r2SCAN with HSE06 band edges run on Cu3Ir on amorphous SiO2 (remark: a learned potential made the glass; doubtful) finished: hole barrier = 5.113 eV
r2SCAN with HSE06 band edges run on a-ZrO₂ with a crystalline Hf₃MoC₄ metal gate, with 4.5 O/nm² at the interface (remark: a learned potential made the glass; doubtful) finished: hole barrier = 4.256 eV
r2SCAN with hybrid band edges run on amorphous Al0.5Ca0.5O0.76N0.33 on 4H-SiC (remark: a learned potential made the glass) finished: hole barrier = 1.181 eV
r2SCAN+rVV10 with HSE06 band edges run on HfN(100)–BiOI monolayer interface (remark: this method failed a lab check: a barrier's change between two contacts, against spectra) finished: hole barrier = 2.889 eV